At the rVV10 level, a free-standing 2D crystal of SiP (2L, parallel, top-layer P over bottom-layer Si) shows an ionization potential (IP) of 5.58 eV. According to rVV10, a free-standing 2D crystal of BSe (2L, parallel, top-layer Se over bottom-layer B) has an ionization potential (IP) of 5.54 eV. According to r2SCAN+rVV10, a free-standing 2D crystal of CaTlSCl (remark: doubtful) has an ionization potential (IP) of 7.26 eV. According to PBEsol+D3, a free-standing 2D crystal of Po<sub>2</sub>Bi<sub>2</sub>S (bilayer, 0° twist, Po atop Po) has an ionization potential (IP) of 4.77 eV. According to rev-vdW-DF2, a free-standing 2D crystal of LaFI<sub>2</sub> (bilayer, 180° twist, I on top of La) has an ionization potential (IP) of 6.56 eV. According to DFT (LDA), a free-standing 2D crystal of tin mercury selenide (SnHgSe<sub>2</sub>) (remark: doubtful) has an ionization potential (IP) of 4.71 eV. At the mTASK level, a free-standing 2D crystal of SnGeTe<sub>2</sub> (remark: doubtful) shows an ionization potential (IP) of 4.67 eV. At the HSE12s level, a free-standing 2D crystal of SiS<sub>2</sub> shows an ionization potential (IP) of 7.09 eV. At the r2SCAN+D4 level, a free-standing 2D crystal of magnesium gallium sulfide (Mg<sub>2</sub>Ga<sub>2</sub>S<sub>5</sub>) (bilayer, 0° twist, S over deeper-lying S) shows an ionization potential (IP) of 5.74 eV. At the DFT (LDA) level, a free-standing 2D crystal of lead bismuth sulfide (Pb<sub>2</sub>Bi<sub>2</sub>S<sub>5</sub>) (bilayer, 0° twist, S over deeper-lying S) shows an ionization potential (IP) of 6.21 eV. At the r2SCAN+rVV10 level, a sheet of Te2As2S shows an ionization potential (IP) of 4.99 eV. According to TPSS, a free-standing 2D crystal of PbAt<sub>2</sub> (180°-twisted bilayer, At-on-At stacking) has an ionization potential (IP) of 5.74 eV. According to MGGAC, a free-standing 2D crystal of Sb<sub>2</sub>SSe<sub>2</sub> (bilayer, 0° twist, Se atop Se) has an ionization potential (IP) of 5.57 eV. At the r2SCAN+D3(BJ) level, a free-standing 2D crystal of Po<sub>3</sub>Bi<sub>2</sub> (180°-twisted bilayer, Po-on-Po stacking) shows an ionization potential (IP) of 4.81 eV. At the HSE06+D3 level, a sheet of NbS2H (two layers, parallel, S over S) shows an ionization potential (IP) of 6.97 eV. According to PBEsol+D3(BJ), a free-standing 2D crystal of GaAlSeS (bilayer, 180° twist, Se on top of S) (remark: doubtful) has an ionization potential (IP) of 5.01 eV. According to r2SCAN+rVV10, a free-standing 2D crystal of CrSCl (remark: doubtful) has an ionization potential (IP) of 7.01 eV. At the HSE06+D3 level, a sheet of Sb2S2Te (two layers, parallel, S over Te) shows an ionization potential (IP) of 6.16 eV. At the DFT (LDA) level, a free-standing 2D crystal of Te<sub>2</sub>Se (bilayer, 0° twist, Te atop Te) (remark: doubtful: a label or description may not fit the structure that was computed) shows an ionization potential (IP) of 5.78 eV. At the DFT (LDA) level, a free-standing 2D crystal of GaTeSiAs (remark: doubtful) shows an ionization potential (IP) of 5.37 eV. At the HSE06@PBE level, a free-standing 2D crystal of cadmium bromide (CdBr<sub>2</sub>) (bilayer, 0° twist, Br atop Br) shows an ionization potential (IP) of 7.97 eV. At the DFT (LDA) level, a free-standing 2D crystal of gallium selenide (GaSe) (180°-twisted bilayer, Se-on-Se stacking) shows an ionization potential (IP) of 5.77 eV. According to TASK, a sheet of NiO2 (two layers, turned 180°, O over Ni) has an ionization potential (IP) of 8.51 eV. At the rev-vdW-DF2 level, a free-standing 2D crystal of MgSnSi<sub>2</sub>O<sub>6</sub> (2L, parallel, top-layer Sn over bottom-layer Si) (remark: doubtful) shows an ionization potential (IP) of 4.35 eV. At the WC level, a free-standing 2D crystal of scandium selenide (Sc<sub>2</sub>Se<sub>3</sub>) (bilayer, 0° twist, Se over deeper-lying Se) shows an ionization potential (IP) of 6.30 eV. At the rVV10 level, a free-standing 2D crystal of SnAt<sub>2</sub> (180°-twisted bilayer, At-on-At stacking) shows an ionization potential (IP) of 5.42 eV. According to r2SCAN+D3(BJ), a free-standing 2D crystal of SrH<sub>2</sub>S<sub>2</sub> (180°-twisted bilayer, H-on-H stacking) has an ionization potential (IP) of 5.52 eV. According to HISS, a free-standing 2D crystal of GeP has an ionization potential (IP) of 6.51 eV. At the r2SCAN+D3(BJ) level, a free-standing 2D crystal of ZrSeHI (2L, parallel, top-layer Se over bottom-layer H) (remark: doubtful) shows an ionization potential (IP) of 3.13 eV. According to rev-vdW-DF2, a free-standing 2D crystal of WSTe (2L, parallel, top-layer S over bottom-layer W) (remark: doubtful) has an ionization potential (IP) of 3.42 eV. According to r2SCAN+rVV10, a sheet of Ca2In2S5 (two layers, turned 180°, S over S) has an ionization potential (IP) of 5.90 eV. According to r2SCAN+rVV10, a free-standing 2D crystal of GeSb<sub>2</sub>Se<sub>4</sub> (remark: doubtful) has an ionization potential (IP) of 5.75 eV.